Simulation summary

1. TiNi3SiGe (space group P-6m2): r2SCAN volume 12.4 Å³/atom
2. WCl3Br (space group C2/m), 2 GPa: r2SCAN+D3(BJ) volume 22.6 Å³/atom
3. Fe2CoB2 (space group Immm), 15 GPa: PBEsol volume 7.9 Å³/atom
4. Al7P2As2Sb3 (space group R3m): PBEsol volume 24.8 Å³/atom